Calculated properties

compound	case	theory	remark	result
ZnO (P63mc) with As on 2.78% of the Zn sites (1.2×10²¹ cm⁻³)	periodic array of neutral dopants, at the undoped r2SCAN lattice, site symmetry m, no spin-orbit coupling	TASK on r²SCAN geometries	not checked against measurements; another form is close in energy, and other methods may prefer it; one dopant per cell can't show mixed charge states	free-electron-to-donor ratio n/ND 1
Cl-doped rutile GeO2 (P42/mnm) with 1.04% of the O sites substituted (7.5×10²⁰ cm⁻³)	non-SOC calculation, ordered array of neutral impurities, host at its undoped r2SCAN lattice constants	r2SCAN	not checked against measurements	free-electron-to-donor ratio n/ND 1
ZnO (P63mc) with I on 6.25% of the O sites (2.6×10²¹ cm⁻³)	periodic array of neutral dopants, at the undoped r2SCAN lattice, no spin-orbit coupling	TASK on r²SCAN geometries	not checked against measurements; the structure may be peculiar to so small a cell	free-electron-to-donor ratio n/ND 1
R3m-structured InGaZnO4 with 7.7×10²⁰ Br atoms per cubic centimeter in place of 1.56% of its O atoms	separate Ga and Zn layers, neutral dopants (periodic supercell), site neighbored by 1 Ga and 3 Zn, pristine r2SCAN lattice, spin-orbit coupling excluded	r2SCAN	not checked against measurements	free-electron-to-donor ratio n/ND 1
wurtzite CdS (P63mc) with Ga on 2.78% of the Cd sites (5.5×10²⁰ cm⁻³)	periodic array of neutral dopants, at the undoped r2SCAN+rVV10 lattice, no spin-orbit coupling	r2SCAN	not checked against measurements	free-electron-to-donor ratio n/ND 1
R3m-structured InGaZnO4 with 4.9×10²⁰ W atoms per cubic centimeter in place of 4% of its Ga atoms	Ga–Zn layer-segregated crystal, periodically repeated neutral dopant, fixed undoped r2SCAN cell, 3m-symmetric site, no spin–orbit coupling	LAK on r²SCAN geometries	not checked against measurements; another form is close in energy, and other methods may prefer it; one dopant per cell can't show mixed charge states	free-electron-to-donor ratio n/ND 1
germanium-doped AlP (F-43m) with a dopant concentration of 7.6×10²⁰ atoms/cm³ (3.12% of the aluminum replaced)	non-SOC calculation, ordered array of neutral impurities, host at its undoped r2SCAN lattice constants	TASK on r²SCAN geometries	not checked against measurements; one dopant per cell can't show mixed charge states; dopant states pin the Fermi level, so the carrier count is an estimate	free-electron-to-donor ratio n/ND 0.17
AlAs (F-43m) with a substitutional silicon concentration of 1.4×10²¹ cm⁻³ (6.25% of the aluminum sublattice)	non-SOC calculation, ordered array of neutral impurities, host at its undoped r2SCAN lattice constants	LAK on r²SCAN geometries	not checked against measurements	free-electron-to-donor ratio n/ND 1
lutetium-doped R3m InGaZnO4 with a dopant concentration of 1.4×10²¹ cm⁻³ (11.1% of the zinc sites)	crystalline, Ga and Zn in distinct layers, ordered neutral dopants, lattice constants fixed at pristine r2SCAN values, SOC neglected	HSE06 on r²SCAN geometries	not checked against measurements	free-electron-to-donor ratio n/ND 1; calculated Eg (undoped host) 2.995 eV
Si3Ge (P-4m2) with P on 1.04% of the Si sites (3.8×10²⁰ cm⁻³)	ordered alloy, periodic array of neutral dopants, site beside 4 Si, at the undoped r2SCAN lattice, site symmetry -42m, no spin-orbit coupling	TASK on r²SCAN geometries	not checked against measurements; another form is close in energy, and other methods may prefer it	free-electron-to-donor ratio n/ND 1
aluminum-doped CdTe (F-43m) with a dopant concentration of 2.3×10²⁰ atoms/cm³ (1.56% of the cadmium replaced)	periodically repeated neutral impurity, at the pure host's r2SCAN+rVV10 lattice constants, SOC not included	TASK on r²SCAN geometries	not checked against measurements	free-electron-to-donor ratio n/ND 1
phosphorus-doped R3m InGaZnO4 with a dopant concentration of 1.4×10²¹ cm⁻³ (11.1% of the zinc sites)	periodically doped crystal, Ga and Zn segregated by layer, neutral dopants in a Cs configuration, cell held at the pristine r2SCAN size and shape, no spin-orbit interaction	LAK on r²SCAN geometries	not checked against measurements; the host is distorted throughout the cell; another form is close in energy, and other methods may prefer it; one dopant per cell can't show mixed charge states	free-electron-to-donor ratio n/ND 1